Computed values

crystal	case	theory	remark	result
Sc-substituted wurtzite GaN (8.33% cation-site substitution)	zero stress, single Ga₄₄Sc₄N₄₈ SQS, monodomain state	r2SCAN+rVV10	-	frozen-ion piezoelectric constant e33 -0.88 C m⁻²; ionic contribution to the piezoelectric coefficient e33 1.87 C m⁻²; clamped-ion elastic constant C33 436 GPa
wurtzite GaN with Gd on 8.33% of the cation sites	(0001) film at +3% biaxial strain, one quasi-random Ga44Gd4N48 cell, single domain	r2SCAN+rVV10	-	frozen-ion piezoelectric constant e33 -0.75 C m⁻²; ionic contribution to the piezoelectric coefficient e33 2.21 C m⁻²; clamped-ion elastic constant C33 387 GPa
hafnium-doped wurtzite AlN (6.25% of the cation sites) with 2.08% compensating cation vacancies	(0001) growth plane, 0% biaxial strain, one quasi-random Al₄₄Hf₃N₄₈ simulation cell, free of domain walls	r2SCAN+rVV10	-	frozen-ion piezoelectric constant e33 -0.45 C m⁻²; ionic contribution to the piezoelectric coefficient e33 2.16 C m⁻²; clamped-ion elastic constant C33 455 GPa
wurtzite Al₀.₇₅Sc₀.₂₅N with 2.08% Ca on the cation sublattice and 2.08% O on the anion sublattice	zero stress, single Al₃₅Sc₁₂CaN₄₇O SQS, monodomain state	r2SCAN+rVV10	-	frozen-ion piezoelectric constant e33 -0.48 C m⁻²; ionic contribution to the piezoelectric coefficient e33 2.78 C m⁻²; clamped-ion elastic constant C33 380 GPa
wurtzite AlN with In on 33.3% of the cation sites	stress-free, one quasi-random Al32In16N48 cell, single domain	r2SCAN+rVV10	-	frozen-ion piezoelectric constant e33 -0.59 C m⁻²; ionic contribution to the piezoelectric coefficient e33 1.90 C m⁻²; clamped-ion elastic constant C33 422 GPa
Ge-alloyed polar Pca2₁ ZrO₂ with Ge on 6.25% of cation sites	coherently strained (001) film, 0% biaxial, disorder represented by one Zr₃₀Ge₂O₆₄ quasirandom cell, single ferroelectric domain, 1-axis long, 3-axis parallel to the fluorite-referenced polarization	r2SCAN+rVV10	-	frozen-ion piezoelectric constant e33 0.59 C m⁻²; ionic contribution to the piezoelectric coefficient e33 -2.47 C m⁻²; clamped-ion elastic constant C33 434 GPa
Li/Sc co-substituted wurtzite ZnO with cation-site fractions of 4.17% Li and 4.17% Sc	zero stress, single Zn₄₄Li₂Sc₂O₄₈ SQS, monodomain state	r2SCAN+rVV10	-	frozen-ion piezoelectric constant e33 -0.67 C m⁻²; ionic contribution to the piezoelectric coefficient e33 2.08 C m⁻²; clamped-ion elastic constant C33 302 GPa
B-doped wurtzite AlN with B on 25% of cation sites, confined to alternate (0001) planes	unstrained single-domain Al₃₆B₁₂N₄₈ supercell	r2SCAN+rVV10	-	frozen-ion piezoelectric constant e33 -0.48 C m⁻²; ionic contribution to the piezoelectric coefficient e33 1.99 C m⁻²; clamped-ion elastic constant C33 547 GPa
Lu-substituted wurtzite AlN (25% cation-site substitution)	zero stress, single Al₃₆Lu₁₂N₄₈ SQS, monodomain state	r2SCAN+rVV10	-	frozen-ion piezoelectric constant e33 -0.48 C m⁻²; ionic contribution to the piezoelectric coefficient e33 2.48 C m⁻²; clamped-ion elastic constant C33 393 GPa
Ti-alloyed polar Pca2₁ ZrO₂ with Ti on 18.8% of cation sites	0 GPa, Zr₂₆Ti₆O₆₄ quasirandom supercell, single configuration, single domain, 1-axis on the long axis, 3-axis on the polarization vector as defined from cubic fluorite	r2SCAN+rVV10	functionals disagree widely	frozen-ion piezoelectric constant e33 0.66 C m⁻²; ionic contribution to the piezoelectric coefficient e33 -4.19 C m⁻²
polar Pca2₁ ZrO₂ containing Er on 6.25% of cation sites together with compensating O-site vacancies on 1.56% of O sites	coherently strained (001) film, -2% biaxial, disorder represented by one Zr₃₀Er₂O₆₃ quasirandom cell, single ferroelectric domain, 1-axis long, 3-axis parallel to the fluorite-referenced polarization	r2SCAN+rVV10	functionals disagree widely	frozen-ion piezoelectric constant e33 0.65 C m⁻²; ionic contribution to the piezoelectric coefficient e33 -1.57 C m⁻²
polar Pca2₁ HfO₂ containing Cr on 18.8% of cation sites together with compensating O-site vacancies on 4.69% of O sites	0 GPa, Hf₂₆Cr₆O₆₁ quasirandom supercell, single configuration, single domain, 1-axis on the long axis, 3-axis on the polarization vector as defined from cubic fluorite	r2SCAN+rVV10	-	frozen-ion piezoelectric constant e33 0.52 C m⁻²; ionic contribution to the piezoelectric coefficient e33 -2.15 C m⁻²; clamped-ion elastic constant C33 441 GPa
In/Y co-substituted wurtzite AlN with cation-site fractions of 12.5% In and 12.5% Y	zero stress, single Al₃₆In₆Y₆N₄₈ SQS, monodomain state	r2SCAN+rVV10	-	frozen-ion piezoelectric constant e33 -0.54 C m⁻²; ionic contribution to the piezoelectric coefficient e33 2.24 C m⁻²; clamped-ion elastic constant C33 401 GPa
Zn/Hf co-substituted wurtzite AlN with cation-site fractions of 25% Zn and 25% Hf	zero stress, single Al₂₄Zn₁₂Hf₁₂N₄₈ SQS, monodomain state	r2SCAN+rVV10	-	frozen-ion piezoelectric constant e33 -0.62 C m⁻²; ionic contribution to the piezoelectric coefficient e33 3.55 C m⁻²; clamped-ion elastic constant C33 391 GPa
wurtzite Al0.67Sc0.33N with Mg on 8.33% of the cation sites and O on 8.33% of the anion sites	stress-free, one quasi-random Al28Sc16Mg4N44O4 cell, single domain	r2SCAN+rVV10	-	frozen-ion piezoelectric constant e33 -0.40 C m⁻²; ionic contribution to the piezoelectric coefficient e33 3.32 C m⁻²; clamped-ion elastic constant C33 344 GPa
wurtzite GaN with 18.8% Be on the cation sublattice compensated by V_N on 6.25% of N sites	zero stress, single Ga₃₉Be₉N₄₅ SQS, monodomain state	r2SCAN+rVV10	-	frozen-ion piezoelectric constant e33 -0.68 C m⁻²; ionic contribution to the piezoelectric coefficient e33 1.44 C m⁻²; clamped-ion elastic constant C33 427 GPa
wurtzite GaN with In on 8.33% of the cation sites	(0001) film at -3% biaxial strain, one quasi-random Ga44In4N48 cell, single domain	r2SCAN+rVV10	-	frozen-ion piezoelectric constant e33 -0.96 C m⁻²; ionic contribution to the piezoelectric coefficient e33 1.48 C m⁻²; clamped-ion elastic constant C33 507 GPa
Dy-substituted wurtzite AlN (16.7% cation-site substitution)	zero stress, single Al₄₀Dy₈N₄₈ SQS, monodomain state	r2SCAN+rVV10	-	frozen-ion piezoelectric constant e33 -0.51 C m⁻²; ionic contribution to the piezoelectric coefficient e33 2.21 C m⁻²; clamped-ion elastic constant C33 411 GPa
polar Pca2₁ Hf₀.₅Zr₀.₅O₂ containing Sc on 6.25% of cation sites together with compensating O-site vacancies on 1.56% of O sites	coherently strained (001) film, -3% biaxial, disorder represented by one Hf₁₅Zr₁₅Sc₂O₆₃ quasirandom cell, single ferroelectric domain, 1-axis long, 3-axis parallel to the fluorite-referenced polarization	r2SCAN+rVV10	functionals disagree widely	frozen-ion piezoelectric constant e33 0.67 C m⁻²; ionic contribution to the piezoelectric coefficient e33 -1.01 C m⁻²
wurtzite AlN with Ca on 25% of the cation sites and Hf on 25% of the cation sites	stress-free, one quasi-random Al24Ca12Hf12N48 cell, single domain	r2SCAN+rVV10	-	frozen-ion piezoelectric constant e33 -0.47 C m⁻²; ionic contribution to the piezoelectric coefficient e33 3.05 C m⁻²; clamped-ion elastic constant C33 331 GPa
polar Pca2₁ HfO₂ containing Sr on 3.12% of cation sites together with compensating O-site vacancies on 1.56% of O sites	coherently strained (001) film, -2% biaxial, disorder represented by one Hf₃₁SrO₆₃ quasirandom cell, single ferroelectric domain, 1-axis long, 3-axis parallel to the fluorite-referenced polarization	r2SCAN+rVV10	-	frozen-ion piezoelectric constant e33 0.61 C m⁻²; ionic contribution to the piezoelectric coefficient e33 -1.50 C m⁻²; clamped-ion elastic constant C33 458 GPa
Ti-alloyed polar Pca2₁ HfO₂ with Ti on 12.5% of cation sites	coherently strained (001) film, +2% biaxial, disorder represented by one Hf₂₈Ti₄O₆₄ quasirandom cell, single ferroelectric domain, 1-axis long, 3-axis parallel to the fluorite-referenced polarization	r2SCAN+rVV10	-	frozen-ion piezoelectric constant e33 0.56 C m⁻²; ionic contribution to the piezoelectric coefficient e33 -3.70 C m⁻²; clamped-ion elastic constant C33 441 GPa
Zn/Mo co-substituted wurtzite AlN with cation-site fractions of 6.25% Zn and 2.08% Mo	zero stress, single Al₄₄Zn₃MoN₄₈ SQS, monodomain state	r2SCAN+rVV10	-	frozen-ion piezoelectric constant e33 -0.48 C m⁻²; ionic contribution to the piezoelectric coefficient e33 2.03 C m⁻²; clamped-ion elastic constant C33 461 GPa
polar orthorhombic (Pca21) HfO2 with Al on 6.25% of the cation sites and compensating vacancies on 1.56% of the O sites	(111) film at 0% biaxial strain, one quasi-random Hf30Al2O63 cell, single domain, axis 1 the long one and 3 along the polarization as counted from fluorite	r2SCAN+rVV10	-	frozen-ion piezoelectric constant e33 0.55 C m⁻²; ionic contribution to the piezoelectric coefficient e33 -2.10 C m⁻²; clamped-ion elastic constant C33 462 GPa
polar orthorhombic (Pca21) Hf0.5Zr0.5O2 with Al on 6.25% of the cation sites and Ta on 6.25% of the cation sites	(001) film at -2% biaxial strain, one quasi-random Hf14Zr14Al2Ta2O64 cell, single domain, axis 1 the long one and 3 along the polarization as counted from fluorite	r2SCAN+rVV10	-	frozen-ion piezoelectric constant e33 0.62 C m⁻²; ionic contribution to the piezoelectric coefficient e33 -1.49 C m⁻²; clamped-ion elastic constant C33 457 GPa
aluminum- and scandium-doped Pca2_1 Hf₀.₅Zr₀.₅O₂ with the two dopants on 6.25% and 6.25% of the cation sites respectively and 3.12% of the O sites vacant for charge compensation	0 GPa, Hf₁₄Zr₁₄Al₂Sc₂O₆₂ quasirandom supercell, single configuration, single domain, 1-axis on the long axis, 3-axis on the polarization vector as defined from cubic fluorite	r2SCAN+rVV10	a more distorted form of the stress-free polar phase is lower	frozen-ion piezoelectric constant e33 0.57 C m⁻²; ionic contribution to the piezoelectric coefficient e33 -2.61 C m⁻²; clamped-ion elastic constant C33 439 GPa
Mg/Hf co-substituted wurtzite AlN with cation-site fractions of 25% Mg and 25% Hf	zero stress, single Al₂₄Mg₁₂Hf₁₂N₄₈ SQS, monodomain state	r2SCAN+rVV10	-	frozen-ion piezoelectric constant e33 -0.39 C m⁻²; ionic contribution to the piezoelectric coefficient e33 3.66 C m⁻²; clamped-ion elastic constant C33 362 GPa
In-substituted wurtzite Al₀.₇₅Sc₀.₂₅N (12.5% cation-site substitution)	zero stress, single Al₃₀Sc₁₂In₆N₄₈ SQS, monodomain state	r2SCAN+rVV10	-	frozen-ion piezoelectric constant e33 -0.58 C m⁻²; ionic contribution to the piezoelectric coefficient e33 2.61 C m⁻²; clamped-ion elastic constant C33 376 GPa
Mg/Zr co-substituted wurtzite GaN with cation-site fractions of 25% Mg and 25% Zr	zero stress, single Ga₂₄Mg₁₂Zr₁₂N₄₈ SQS, monodomain state	r2SCAN+rVV10	-	frozen-ion piezoelectric constant e33 -0.72 C m⁻²; ionic contribution to the piezoelectric coefficient e33 3.43 C m⁻²; clamped-ion elastic constant C33 345 GPa
aluminum- and germanium-doped Pca2_1 ZrO₂ with the two dopants on 6.25% and 3.12% of the cation sites respectively and 1.56% of the O sites vacant for charge compensation	0 GPa, Zr₂₉Al₂GeO₆₃ quasirandom supercell, single configuration, single domain, 1-axis on the long axis, 3-axis on the polarization vector as defined from cubic fluorite	r2SCAN+rVV10	the polar phase is strongly distorted	frozen-ion piezoelectric constant e33 0.50 C m⁻²; ionic contribution to the piezoelectric coefficient e33 -1.97 C m⁻²; clamped-ion elastic constant C33 443 GPa
Be-substituted wurtzite ZnO (8.33% cation-site substitution)	(0001) growth plane, -3% biaxial strain, one quasi-random Zn₄₄Be₄O₄₈ simulation cell, free of domain walls	r2SCAN+rVV10	-	frozen-ion piezoelectric constant e33 -0.73 C m⁻²; ionic contribution to the piezoelectric coefficient e33 1.67 C m⁻²; clamped-ion elastic constant C33 381 GPa
polar orthorhombic (Pca21) Hf0.5Zr0.5O2 with Al on 12.5% of the cation sites, Ti on 6.25% of the cation sites and compensating vacancies on 3.12% of the O sites	stress-free, one quasi-random Hf13Zr13Al4Ti2O62 cell, single domain, axis 1 the long one and 3 along the polarization as counted from fluorite	r2SCAN+rVV10	a more distorted form of the stress-free polar phase is lower	frozen-ion piezoelectric constant e33 0.45 C m⁻²; ionic contribution to the piezoelectric coefficient e33 -2.50 C m⁻²; clamped-ion elastic constant C33 427 GPa